DFT results

hydroxylated α-cristobalite SiO$_{2}$(101) (single silanols, 4.9 OH/nm²), band of the Ge-O stretch of OH bonded to Ge (mixed with the motion of the slab's own bonds; the lower in wavenumber of 2 such; one mode per cell) at the reacting site after the step Ge-O-H* + Hf(NMe2)4 → Ge-O-Hf(NMe2)3* + HNMe2 (earlier: GeCl4 binds at O-H and loses Cl as HCl, then H2O replaces the grafted group's Cl with OH, releasing HCl (three times)), in-plane cell area of 1.6 nm²; rev-vdW-DF2 (remark: not checked against measurements; the product may have lower forms; less sure, as it couples to atoms that were held); out-of-plane IR intensity per cell: 0.9 km/mol